formula; symmetry; system; measured; theory; remark; result
IrCu4Ag intermetallic; P3m1, no. 156; uniaxial [11-20] strain of +2%; -; LDA; -; "E_strain 2.443 meV per atom; axial stress under uniaxial loading (tensile positive) 3.202 GPa"
CIF3; Cmc21, no. 36; -; -; HSE06+D3; -; "density ρ 3.028 g/cm^3; avg. NN distance r_NN 1.495 Å; average I-site bond length (first coordination sphere) 2.138 Å"
C2Si3; Imma, no. 74; external pressure of 1.5 GPa; -; r2SCAN; -; "a-axis length 3.165 Å; cell length b 3.208 Å; unit cell dimension c 23.99 Å; density ρ 2.952 g/cm^3; avg. NN distance r_NN 1.887 Å; minimum first-shell distance around Si 1.889 Å"
VSnPtSe6 (vanadium tin platinum selenide); P3m1, no. 156; -; -; SevenNet-0 (machine-learned potential); doubtful: it includes the strain energy of another functional's geometry; formation energy from the elements -0.43 eV atom⁻¹
Co2CuAl4 intermetallic; R-3m, no. 166; -; -; MACE-MPA-0 (machine-learned potential); without LO-TO splitting; maximum zone-center phonon frequency (no LO-TO splitting) 336 cm⁻¹
NaCl-type BaO; -; under +1.5% shear between [001] and [110]; unstrained BaO (phase not stated): electron mass = 0.59 m_e (600 K, Hall mobility); WC; doubtful; electron effective mass 0.50 m0
TiNb3Co8; P3m1; -; -; r2SCAN; doubtful; net magnetization 0.77 μB/atom
LaLuCl2Br4; C2, no. 5; -; -; HSE06+D3; -; mean bond length between the La site and its 6 nearest neighbours 2.893 Å
CdCr2VO6; R3; +3% uniaxial strain along [11-20], other dimensions held; -; r2SCAN; -; net magnetization 0.70 μB/atom
LiS (lithium sulfide); P63/mmc, no. 194; (0001) biaxial strain, ε = +3%; -; LDA; -; electron effective mass 0.55 m0
SrSnSe3; Pm-3m; -; -; r2SCAN; -; electronic DOS in a window of about ±0.2 eV centered on the Fermi energy 0.479 states/eV per atom
SnGeSi4N8; I-4, no. 82; -; -; HSE06; -; "a-axis length 6.631 Å; unit cell dimension c 6.736 Å; density ρ 4.662 g/cm^3; avg. NN distance r_NN 1.759 Å"
ZnAl2GeO6; P-6m2, no. 187; -; -; PBEsol; -; electronic DOS in a window of about ±0.2 eV centered on the Fermi energy 0.082 states/eV per atom
LiK2F6 (lithium potassium fluoride); P-62m, no. 189; -; -; r2SCAN; -; "density ρ 2.670 g/cm^3; avg. NN distance r_NN 2.198 Å; a-axis length 6.505 Å; unit cell dimension c 3.380 Å; mean bond length between the K site and its 6 nearest neighbours 2.690 Å"
BeZn5S5Se; P3m1, no. 156; -; -; PET-OMAD-S (machine-learned potential); -; "C44 30.21 GPa; VRH Poisson's ratio 0.300; polycrystalline longitudinal sound velocity 5.401 km s⁻¹; transverse sound velocity v_t of the polycrystalline aggregate 2.887 km s⁻¹; Debye temperature derived from elastic moduli 360.4 K"
F; Fmmm; at 6 GPa; -; HSE06+D3; -; theoretical minimum vertical band gap 5.268 eV